{"formula": "SiCl3N(CH3)2 adsorbed on Si-terminated tetragonal WSi2(112)", "xc": "detailed balance with unit sticking on r²SCAN+rVV10//rev-vdW-DF2", "remark": "the same calculation in rev-vdW-DF2 missed its lab check on binding energies", "log10 of the desorption rate constant in s⁻¹ (200 °C)": 7.9, "log10 of the desorption rate constant in s⁻¹ (300 °C)": 9.7, "log10 of the desorption rate constant in s⁻¹ (400 °C)": 10.9}
{"formula": "CH2CHCHCH2 adsorbate on the silicon-terminated (112) face of tetragonal-phase MoSi2", "xc": "detailed balance with unit sticking on rev-vdW-DF2", "remark": "this method missed its lab check on binding energies", "log10 of the desorption rate constant in s⁻¹ (200 °C)": -5.1, "log10 of the desorption rate constant in s⁻¹ (300 °C)": -1.0, "log10 of the desorption rate constant in s⁻¹ (400 °C)": 1.8}